Calculated properties

Crystal	System	Theory	Remark	Binding energy E_b of the ruthenium 3d5/2 level with respect to the Fermi energy after calibration to one experimental line [eV]	Ru 3d5/2 relative binding energy (substrate line set to zero) [eV]
clean (0001) surface of ruthenium	surface Ru atom (bonded to 9 Ru, and to C and Si of the adsorbate; 0.1 Å above the adsorbate-free surface's top heavy atom) beside reacted SiMe3Cl (split into C3H9Si (on Ru) and Cl (on Ru)), areal coverage of 0.99 per square nanometer	PBEsol ΔSCF on r2SCAN+rVV10 geometries	its lab check passed, but had no case like this; other products may be lower	279.77	-0.23